Q: What does r²SCAN give for hexagonal BaFe12O19 [P63mc]?
A: The bulk modulus is 164 GPa.

Q: What does r2SCAN+U+rVV10 give for tetragonal Rb2MnCl4 [I4/mmm]?
A: The bulk modulus is 25 GPa.

Task: estimate the r²SCAN result for MnCr5N3 [Cm].
Answer: bulk modulus 136 GPa

Q: What does r2SCAN+rVV10 give for tetragonal PbIn4Te3 [I4/mcm]?
A: The bulk modulus is 33 GPa.

Q: What does r²SCAN give for monoclinic Ni6Zn5Al [P2/m]?
A: The bulk modulus is 171 GPa.

Task: estimate the r2SCAN+rVV10 result for cubic Fr2RbSb [F-43m].
Answer: bulk modulus 14 GPa

Q: What does r²SCAN give for tetragonal Mn2FeOs [P4/mmm]?
A: The bulk modulus is 155 GPa.

Task: estimate the r²SCAN result for monoclinic Cr5ZnN2 [C2/m].
Answer: bulk modulus 130 GPa

Task: estimate the r2SCAN+U result for monoclinic Ga4VO8 [C2/m].
Answer: bulk modulus 175 GPa

Task: estimate the r2SCAN+D4 result for hexagonal Li2CdGe [P63/mmc].
Answer: bulk modulus 41 GPa

Q: What does r²SCAN give for orthorhombic FeCo2Pd2Pt [Cmmm]?
A: The bulk modulus is 188 GPa.

Q: What does r²SCAN give for hexagonal Ti3H2Se3 [P-62m]?
A: The bulk modulus is 113 GPa.